Calculated properties

| Crystal | Symmetry | Case | Theory | Result |
|---|---|---|---|---|
| Hf2ZrTiN4 | P3m1, no. 156 | - | PBEsol+DMFT | largest lasting moment of a d shell in the paramagnet 0.055 μB; largest instantaneous moment of a d shell 1.398 μB |
| GdCoBC | Cc, no. 9 | - | PBEsol+DMFT | largest lasting moment of a d shell in the paramagnet 0.244 μB; largest instantaneous moment of a d shell 1.458 μB; mass enhancement of the quasiparticles 1.346 |
| Zr2Nb | P4/nmm, no. 129 | V(Nb) (q = 0) center, 24-atom simulation cell | PBEsol+DMFT | largest lasting moment of a d shell in the paramagnet 0.150 μB; largest instantaneous moment of a d shell 1.764 μB |
| (100)-oriented LaIrRhSnP surface | P4/nmm, no. 129 | t_film = 6.2 Å | PBEsol+DMFT | largest lasting moment of a d shell in the paramagnet 0.058 μB; largest instantaneous moment of a d shell 1.179 μB; mass enhancement of the quasiparticles 1.044 |
| (001)-oriented Fe2Pt surface | I41/amd, no. 141 | t_film = 11.3 Å | PBEsol+DMFT | largest lasting moment of a d shell in the paramagnet 2.623 μB; largest instantaneous moment of a d shell 2.836 μB |
| Ti2CrIr2CoGa2 | P-4m2 | V substituting for Cr, 1 in 4 | PBEsol+DMFT | largest lasting moment of a d shell in the paramagnet 2.493 μB; largest instantaneous moment of a d shell 2.992 μB |
| MnFe2Al3 | P2/m | - | PBEsol+DMFT | largest lasting moment of a d shell in the paramagnet 2.420 μB; largest instantaneous moment of a d shell 2.811 μB |
| TiVW4N6 | Pm, no. 6 | - | PBEsol+DMFT | largest lasting moment of a d shell in the paramagnet 0.206 μB; largest instantaneous moment of a d shell 1.736 μB |